Computed values

When Mo3N2Ti in Imm2, no. 44 (+2% equibiaxial strain in (001), other strain components zero) is calculated with DFT-PBE, the average DOS within approximately ±0.2 eV of the Fermi level is 0.440 states/eV per atom, the E_strain is 18.91 meV/atom and the avg. in-plane stress (+ = tension) is 12.10 GPa.
When In2GaN3 in P3m1 is calculated with PET-OMAD-S (machine-learned potential), the formation energy from the elements is -0.14 eV atom⁻¹.